Computed values

Within HSE06, the (V(Ge)–V(Ge)) defect complex in germanium (Ge) (at the measured lattice, charge -3, spin 1/2, about C1 symmetry, nucleus: Ge with 3 Ge at 2.49 to 2.53 Å, 4.29 Å from the atom with the most spin) (remark: probably depends on the cell's size; sensitive to the k-mesh; rough, as it's sensitive to the k-mesh; the isotropic part lacks core polarization) is found to have a smallest-magnitude principal value of the ⁷³Ge hyperfine tensor of 60.9 MHz, a ⁷³Ge principal hyperfine coupling constant of intermediate magnitude of 61.7 MHz and a ⁷³Ge principal hyperfine coupling constant (largest in magnitude) of 68.9 MHz.